Crystal	Symmetry	Case	Theory	Result
monoclinic ordered Sn<sub>0.1</sub>Si<sub>0.9</sub>	Cm, #8	indium substitutional on silicon (InSi) (site 4 of 5), 1/45 substitution	r²SCAN+rVV10	theoretical largest spacing between adjacent energy levels near the Fermi level 0.274 eV; theoretical electronic gap between occupied and empty levels 0.000 eV
tetragonal AuCuCs<sub>2</sub>Br<sub>6</sub>	I4/mmm, #139	rubidium substitutional on cesium (RbCs), 1/8 substitution	HISS	theoretical largest spacing between adjacent energy levels near the Fermi level 2.247 eV; theoretical electronic gap between occupied and empty levels 1.955 eV
Si4Ge3Sn	C2	Pb substituting for Sn, 1 in 6	HSE06 hybrid DFT	theoretical largest spacing between adjacent energy levels near the Fermi level 0.365 eV; theoretical electronic gap between occupied and empty levels 0.365 eV
orthorhombic K<sub>2</sub>BC<sub>3</sub>N<sub>3</sub>	Fdd2, #43	selenium substitutional on nitrogen (SeN) (4-fold site), 1/12 substitution	DD-r²SCANH	theoretical largest spacing between adjacent energy levels near the Fermi level 4.082 eV; theoretical electronic gap between occupied and empty levels 4.082 eV; total spin moment m<sub>s</sub> of the cell 1 μ_B; highest spin moment of any atom 0.439 μ_B